Formula	Symmetry	Case	Method	Result
B2 AuCd	Pm-3m	+1.6% biaxial strain in the (001) plane	PET-MAD-S 1.6 (machine-learned potential)	total energy per atom referenced to zero strain 0.080 meV atom⁻¹; mean in-plane stress σ_∥ (positive = tensile) 0.117 GPa
tungsten disulfide (WS2)	-	free-standing 2D crystal, +0.8% biaxial strain in its plane	Stillinger-Weber (force field)	total energy per atom referenced to zero strain 1.729 meV atom⁻¹; mean in-plane stress (σ_xx + σ_yy)/2 (negative in compression) 1.205 N/m
Sr2PbTi3O9	No. 123	-0.5% biaxial strain in the (001) plane	PET-MAD-S 1.6 (machine-learned potential)	total energy per atom referenced to zero strain 0.680 meV atom⁻¹; mean in-plane stress σ_∥ (positive = tensile) -1.836 GPa
full-Heusler VFe2Al	-	-4.5% uniaxial strain along [001]	DFT-PBEsol	total energy per atom referenced to zero strain 30.07 meV atom⁻¹; uniaxial tensile stress (negative in compression) -19.71 GPa
In5GaNAs5	No. 8	+1.5% uniaxial strain along [001]	DFT (LDA)	total energy per atom referenced to zero strain 1.075 meV atom⁻¹; uniaxial tensile stress (negative in compression) 0.947 GPa
CaCo2O4	Pnma	+1% uniaxial strain along [100], other dimensions held	DFT-PBEsol	total energy per atom referenced to zero strain 0.834 meV atom⁻¹; uniaxial tensile stress (negative in compression) 3.317 GPa
nickel aluminate (NiAl2O4)	No. 227	-0.75% uniaxial strain along [110]	PET-OMat-S (machine-learned potential)	total energy per atom referenced to zero strain 0.399 meV atom⁻¹; uniaxial tensile stress (negative in compression) -1.694 GPa
Ga4P2AsSb	I-4	+0.8% biaxial strain in the (110) plane	PET-MAD-S 1.6+D3(BJ) (machine-learned potential)	total energy per atom referenced to zero strain 1.476 meV atom⁻¹; mean in-plane stress σ_∥ (positive = tensile) 1.232 GPa